Ga6P5Sb [P3m1], Sn atom occupying a Ga lattice site (Sn_Ga) (site 2 of 6), substituted fraction x = 1/24; AM05; calculated gap between filled and empty levels: 0.000 eV
Cu2HgSnS4 [I-42m]; r²SCAN+rVV10; calculated gap between filled and empty levels: 0.000 eV
ZnSnSb2 [I-42d]; DFT (PBEsol); calculated gap between filled and empty levels: 0.028 eV
RbNaPtAs2 [C2/c], neutral As interstitial (As_i), cell size N_atoms = 30; DFT (PBEsol); calculated gap between filled and empty levels: 0.000 eV
MgSn2O3 [Pmmn], neutral Mg vacancy, 24-atom cell; vdW-DF3-opt2; calculated gap between filled and empty levels: 0.000 eV
HfMoSb4 [Cm]; r2SCAN meta-GGA; calculated gap between filled and empty levels: 0.025 eV
In3GaN4 [P3m1], Si atom occupying a N lattice site (Si_N) (site 2 of 4), substituted fraction x = 1/16; rSCAN; calculated gap between filled and empty levels: 0.000 eV
Ga7P3Sb4 [Cm], neutral Ga monovacancy (V_Ga) (site 7 of 7), cell size N_atoms = 42; DFT (PBEsol); calculated gap between filled and empty levels: 0.000 eV
Cd6SnO8 [Fm-3m]; MS2; calculated gap between filled and empty levels: 0.120 eV
Ba5CrN5 [C2/m], Cs atom occupying a Ba lattice site (Cs_Ba) (site 2 of 4), substituted fraction x = 1/20; r²SCAN+rVV10; calculated gap between filled and empty levels: 0.000 eV
InGa3P3As [R3m], Si substituting for As, 1 in 4; HSE06 hybrid DFT; calculated gap between filled and empty levels: 0.000 eV
KCr5Se8 [C2/m], neutral Se vacancy (site 3 of 4), 28-atom cell; r2SCAN meta-GGA; calculated gap between filled and empty levels: 0.025 eV